At the DFT-PBEsol level, MoV₂O₆ [P4₂/mnm, #136] shows a volume of 9.9 Å³ per atom.
According to DFT-r2SCAN, a neutral aluminum monovacancy (V_Al) (next to 6 Al, 3 Co, 3 Ir and 2 Pt) in Al₅PtCo₂Ir₂ [C2/m, #12] (30-atom cell, μ_i = μ_i(pure element)) has a formation energy of 2.61 eV.
According to PET-OMat-S (machine-learned potential), a substitutional antimony impurity at the selenium site (Sb_Se) in Cd₇S₅Se₂ [I-4m2, #119] (sublattice concentration 1/4) has a substitution energy E_sub of 2.10 eV.
According to rVV10, a substitutional antimony impurity at the sulfur site (Sb_S) (site 1 of 3) in MoTa₄S₃Se₇ [Cm, #8] (sublattice concentration 1/9) has a density of electronic states g(E) within roughly 0.4 eV on either side of the Fermi level of 0.580 states/eV per atom.
At the DFT-r2SCAN level, a substitutional gallium impurity at the silicon site (Ga_Si) (8-fold site) in Ni₄V₃Si₄ [Immm, #71] (sublattice concentration 1/12) (remark: doubtful: it includes the strain energy of another functional's geometry) shows a substitution energy E_sub of 0.36 eV.
At the DFT-r2SCAN level, a substitutional iridium impurity at the lithium site (Ir_Li) in α-Li₂O (sublattice concentration 1/32) (remark: doubtful) shows a largest on-site spin moment of 1.179 μ_B.
At the DFT-HSE06 level, a substitutional oxygen impurity at the carbon site (O_C) in Ti₃SiCN [P-3m1, #164] (sublattice concentration 1/8) shows a density of electronic states g(E) within roughly 0.4 eV on either side of the Fermi level of 0.275 states/eV per atom.
At the DFT-r2SCAN level, Ga6PSb4As [C2] shows a reciprocal of the direction-averaged inverse hole effective mass of 0.079 m_0 and a ΔE_mix vs. C2 Ga₆PAs₅ and C2 Ga₆PSb₅ of 9.291 meV atom⁻¹.
According to DFT-HSE06, a substitutional hafnium impurity at the yttrium site (Hf_Y) (6-fold site) in Y₂MgO₄ [Imma, #74] (sublattice concentration 1/8) (remark: doubtful) has a net magnetic moment of the simulation cell (spin only) of 0.000 μ_B and a largest on-site spin moment of 0.000 μ_B.
According to MACE-MPA-0 (machine-learned potential), the (010) surface of Mg2CdO3 [Cc] (15.1 Å film) has a surface energy per unit area of 1.03 J/m².
At the LAK level, the (1 0 0) Li₂CN₂ surface [I4/mmm, #139] (d_slab = 5.5 Å) shows a calculated electronic band gap of 3.58 eV.
At the mBEEF level, the (0 1 0) Mo₂Ta₂C₃ surface [C2/m, #12] (d_slab = 7.7 Å) shows a density of electronic states g(E) within roughly 0.2 eV on either side of the Fermi level of 0.501 states/eV per atom.
According to DFT (LDA), the (1 0 0) Sc₄SiPS₂ surface [I-4m2, #119] (d_slab = 13.1 Å) (remark: doubtful: it includes the strain energy of another functional's geometry) has a surface energy per unit area of 0.96 J/m².
According to DFT-r2SCAN, IrCo₃La₂ [R-3m, #166] has a volume of 16.6 Å³ per atom.
According to DFT-PBEsol, a substitutional germanium impurity at the arsenic site (Ge_As) (6-fold site) in Zn₄As₂Se [Cmcm, #63] (sublattice concentration 1/8) has a substitution energy E_sub of 1.10 eV.
At the DFT-HSE06 level, the (0 1 0) ZrSc₅P₆ surface [C2/m, #12] (d_slab = 11.1 Å) shows a vacuum work function of 3.80 eV.
At the DFT-r2SCAN level, Al substituting for Sn in UAu2Sn [R-3m] (1 in 8) (remark: doubtful: the cells may be in different spin or electronic states, so their differences needn't come from the stated change) shows a density of electronic states g(E) within roughly 0.4 eV on either side of the Fermi level of 0.635 states/eV per atom and a largest on-site spin moment of 2.569 μ_B.
At the r2SCAN+D3(BJ) level, a neutral tellurium monovacancy (V_Te) (next to 3 Sb) in BiSb₂Te₃ [P-3m1, #164] (48-atom cell, μ_i = μ_i(pure element)) shows a formation energy of 1.89 eV.
According to r2SCAN+D3(BJ), a sheet of MnCoO4 [C2/m] (1 layer) has a CBM depth below vacuum of 7.72 eV.
According to DFT-r2SCAN, a neutral silicon monovacancy (V_Si) in TiHf₂Si₂ [P4/mbm, #127] (30-atom supercell) has an average outward breathing displacement of the defect's nearest neighbours of -0.005 Å and a maximum change in position of a host atom of 0.039 Å.
According to vdW-DF3-opt2, the (110) surface of W5Mo3 [P4/mmm] (11.1 Å film) has a vacuum work function of 4.90 eV.
According to PBEsol+DMFT, a neutral sulfur monovacancy (v_S) (site 6 of 7) in ordered MoVS₃.₅Se₀.₅ [P3m1, #156] (36-atom supercell) has a largest lasting magnetic moment of any d shell in the paramagnetic regime of 0.489 μ_B and a max. instantaneous d moment of 1.833 μ_B.
According to MACE-MPA-0 (machine-learned potential), CaCuBi [P63mc] has a lowest optical-branch frequency at the BZ center (negative for an imaginary mode) of 58.44 1/cm.
At the DFT (LDA) level, a neutral germanium monovacancy (V_Ge) (site 1 of 2) in ordered Sn₀.₂₅Ge₀.₇₅O₂ [P2/m, #10] (48-atom supercell) (remark: doubtful: the moment doesn't fit the electron count, so bands are partly filled on this k-mesh) shows a calculated largest E_g near the Fermi energy of 1.474 eV and a calculated energy gap between occupied and unoccupied states of 0.000 eV.